Calculated properties

rev-vdW-DF2 run on elementary step CH2CHCH2* + * → CH2CHCH* + H* on Rh(100) (remark: this method missed its lab check) finished: activation energy from the adsorbed reactant = 0.35 eV
rev-vdW-DF2 run on the reaction MoCp2Cl2* → Mo(cyclo[CCHCHCHCH])CpCl2* + H* on Mo(110) precovered with 3.4 C2H5 per nm², 1.75 nm² cell (remark: this method missed its lab check on clean surfaces' barriers; an adsorbed state may be short-lived; it may split as it lands; further bonds break past the saddle) finished: activation energy from the adsorbed reactant = 0.01 eV
RPBE//rev-vdW-DF2 run on reaction Cu(hfac)(vtms)* → Cu(vtms)* + hfac* on Al-terminated θ-CuAl2(001) precovered with 1.6 hfac per nm², 1.83 nm² cell, hfac: hexafluoroacetylacetonate, vtms: vinyltrimethylsilane, SiC5H12 (remark: the surface itself rearranges; the layer rearranges into a higher form than its reference, and a lower one may exist; the reactant is unbound in this method, so this means little) finished: activation energy from the adsorbed reactant = 0.93 eV
optB88-vdW//rev-vdW-DF2 run on reaction Hf(CpH)(NH2)CpCl* → Hf(CpH)(NH2)(Cp)* + Cl* on Hf/N-terminated HfN(100) (remark: the same calculation in rev-vdW-DF2 missed its lab check) finished: activation energy from the adsorbed reactant = 0.31 eV
optB88-vdW//rev-vdW-DF2 run on the reaction Cu(CF3C(O)CC(CF3)O)* → Cu* + CF3C(O)CC(CF3)O* on Al/Cu-terminated η2-CuAl(001) (axes b < c < a) (remark: the same calculation in rev-vdW-DF2 missed its lab check; an earlier saddle may be higher) finished: activation energy from the adsorbed reactant = 0.22 eV
RPBE//rev-vdW-DF2 run on the reaction Ru(acac)3* → Ru(CH3C(O)CHC(CH2)O)(acac)2* + H* on Ru(10-15) precovered with 10.6 B per nm², 1.69 nm² cell, acac: acetylacetonate (remark: the surface itself rearranges; the program warned about an electronic state; the search may have missed a lower arrangement of the layer) finished: activation energy from the adsorbed reactant = 0.39 eV
optB88-vdW//rev-vdW-DF2 run on reaction Co(CH3C(O)CC(CH3)O)(acac)2* → Co(acac)2* + CH3C(O)CC(CH3)O* on Co/Si-terminated CoSi2(110), acac: acetylacetonate (remark: the same calculation in rev-vdW-DF2 missed its lab check; the barrier may be too low, as DFT didn't follow the whole path; the saddle is mainly another motion than the bond's breaking) finished: activation energy from the adsorbed reactant = 0.14 eV
optB88-vdW//rev-vdW-DF2 run on reaction Ni(dmap)2* → Ni(CH3N(CH3)CH2C(CH3)O)(dmap)* + H* on Al/Ni-terminated NiAl(110) precovered with 11.0 H per nm², 1.64 nm² cell, dmap: 1-dimethylamino-2-propoxide (remark: the same calculation in rev-vdW-DF2 missed its lab check on clean surfaces' barriers; the saddle has no imaginary mode on a rigid slab) finished: activation energy from the adsorbed reactant = 1.66 eV, ΔETS relative to the clean surface (gas-phase reference for both) = 0.24 eV
r²SCAN+rVV10//rev-vdW-DF2 run on reaction Ti(CH3)2(NH3)Cp2* → Ti(CH3)(NH3)Cp2* + CH3* on N/Ti-terminated TiN(100) (remark: the same calculation in rev-vdW-DF2 missed its lab check) finished: activation energy from the adsorbed reactant = 0.45 eV
RPBE//rev-vdW-DF2 run on Ru(CH3CH(CH2)CH3)Cl(CO)3* ⟶ Ru(CH3C(CH2)CH3)Cl(CO)3* + H* on the (110) surface of RuAl terminated by Al and Ru (remark: a ligand is bound by another atom than usual) finished: activation energy from the adsorbed reactant = 1.64 eV
r²SCAN+rVV10//rev-vdW-DF2 run on the reaction Si2Cl6* → SiCl2SiCl3* + Cl* on Si-terminated IrSi(011) (axes b < a < c) precovered with 7.6 Si per nm², 1.57 nm² cell (remark: the same calculation in rev-vdW-DF2 missed its lab check on clean surfaces' barriers) finished: activation energy from the adsorbed reactant = 0.23 eV, transition-state energy relative to the gas-phase reactant = -0.37 eV
r²SCAN+rVV10//rev-vdW-DF2 run on the reaction cyclo[CH(SiI2)CHCHCHCH]* → (Cp)* + SiI2* on Si-terminated Mo5Si3(110) (remark: the same calculation in rev-vdW-DF2 missed its lab check) finished: activation energy from the adsorbed reactant = 1.00 eV
optB88-vdW//rev-vdW-DF2 run on CH3OH* → CH3* + OH* step on acac-precovered Ir(111) (3.1 acac nm⁻²), 1.61 nm² cell, acac: acetylacetonate (remark: the same calculation in rev-vdW-DF2 missed its lab check on clean surfaces' barriers; the layer has a lower arrangement that the search missed; the search may have missed a lower arrangement of the layer; only an estimate, as no saddle converged) finished: activation energy from the adsorbed reactant = 1.69 eV, transition-state energy relative to the gas-phase reactant = 1.18 eV
rev-vdW-DF2 run on Si2Cl6* → SiCl2SiCl3* + Cl* on Co/Si-terminated CoSi(100) with 1.3 iPr-amd per nm², 1.56 nm² cell, iPr-amd: N,N'-diisopropylacetamidinate (remark: this method missed its lab check on clean surfaces' barriers) finished: activation energy from the adsorbed reactant = 0.08 eV, transition-state energy relative to the gas-phase reactant = -1.27 eV
RPBE//rev-vdW-DF2 run on surface decomposition of NiI2* to NiI* + I* on the Al termination of Ni2Al3(10-11) finished: activation energy from the adsorbed reactant = 0.03 eV
RPBE//rev-vdW-DF2 run on NbF5* → NbF4* + F* on NbSi2(10-12), Si-terminated, 3.3 N(CH3)2 nm⁻² precoverage, 1.53 nm² cell (remark: the surface itself rearranges; an adsorbed state may be short-lived; the search may have missed a lower arrangement of the layer; the reactant is unbound in this method, so this means little; the top lies below the separated reactants or products) finished: activation energy from the adsorbed reactant = -0.02 eV
r²SCAN+rVV10//rev-vdW-DF2 run on Rh(CH2CHCH2)(CO)2* dissociation to Rh(CO)2* + CH2CHCH2* on Rh-precovered RhAl(110) (Al/Rh termination, 15.8 Rh adatoms nm⁻²), 1.01 nm² cell (remark: the same calculation in rev-vdW-DF2 missed its lab check on clean surfaces' barriers; it may split as it lands; the saddle is mainly another motion than the bond's breaking) finished: activation energy from the adsorbed reactant = 1.37 eV
rev-vdW-DF2 run on Si3H8* → SiH3SiHSiH3* + H* on NiSi2(111), Si-terminated, 5.2 CH2CHCH2 nm⁻² precoverage, 1.15 nm² cell (remark: this method missed its lab check on clean surfaces' barriers; the surface itself rearranges; the layer has a lower arrangement that the search missed; the layer rearranges into a lower form than its reference; the search may have missed a lower arrangement of the layer; the barrier may be too low, as DFT didn't follow the whole path) finished: activation energy from the adsorbed reactant = 1.44 eV, ETS − E(separately adsorbed products) = 1.09 eV
optB88-vdW//rev-vdW-DF2 run on splitting of surface-bound SiCl4 into adsorbed SiCl3 and one chlorine adatom on the silicon-terminated (112) face of tetragonal WSi2 precovered with 2.4 oxygen atoms per square nanometer, 1.24 nm² cell (remark: the same calculation in rev-vdW-DF2 missed its lab check on clean surfaces' barriers; the layer rearranges into a lower form than its reference; the layer has a lower arrangement that the search missed; counts from the reactant's rearranged layer; the top may be too high, as its layer is in a higher form than the reactant's) finished: activation energy from the adsorbed reactant = 0.97 eV
r²SCAN+rVV10//rev-vdW-DF2 run on CH3CH(CH2)NC(CH3)NCH(CH3)CH3* → CH3CH(CH2)NC(CH2)NCH(CH3)CH3* + H* on the Ni/Si-terminated NiSi(010) surface (lattice parameters b < a < c) (remark: the same calculation in rev-vdW-DF2 missed its lab check) finished: activation energy from the adsorbed reactant = 0.77 eV
optB88-vdW//rev-vdW-DF2 run on Hf(CH2)(CH3)* dissociation into Hf(CH3)* + CH2* on the silicon-terminated (210) surface of HfSi (b < c < a setting) (remark: the same calculation in rev-vdW-DF2 missed its lab check) finished: activation energy from the adsorbed reactant = 1.14 eV
r²SCAN+rVV10//rev-vdW-DF2 run on the reaction CH2CHC* → CHCHC* + H* on Al-terminated D023-ZrAl3(110) (remark: the same calculation in rev-vdW-DF2 missed its lab check) finished: activation energy from the adsorbed reactant = 1.38 eV
rev-vdW-DF2 run on scission of Mo(CO)6* into Mo(CO)5* and CO* on Si-terminated MoSi2 (112) in its tetragonal form, precovered with 19.4 Mo atoms per nm², 1.65 nm² cell (remark: this method missed its lab check on clean surfaces' barriers; an adsorbed state may be short-lived; only an estimate, as no saddle converged; the top lies below the separated reactants or products) finished: activation energy from the adsorbed reactant = -0.06 eV
optB88-vdW//rev-vdW-DF2 run on reaction Si(CH3)(N(C(CH3)(NCH3))(CH3))* → SiN(C(CH3)(NCH3))(CH3)* + CH3* on Ni(111) (remark: the same calculation in rev-vdW-DF2 missed its lab check) finished: activation energy from the adsorbed reactant = 1.13 eV
optB88-vdW//rev-vdW-DF2 run on reaction SiH2I2* → SiH2I* + I* on Si-terminated PtSi(011) (axes b < a < c) precovered with 4.4 PF3 per nm², 1.58 nm² cell (remark: the same calculation in rev-vdW-DF2 missed its lab check on clean surfaces' barriers; the layer has a lower arrangement that the search missed; the surface itself rearranges; the layer rearranges into a higher form than its reference, and a lower one may exist; the search may have missed a lower arrangement of the layer) finished: activation energy from the adsorbed reactant = 0.61 eV
RPBE//rev-vdW-DF2 run on H2* → 2 H* on the (111) facet of Al3Sc, Al/Sc-terminated and precovered with 8.6 Cl per nm², 1.16 nm² cell finished: activation energy from the adsorbed reactant = 0.90 eV, ETS − E(separately adsorbed products) = 1.16 eV, transition-state energy relative to the gas-phase reactant = 0.92 eV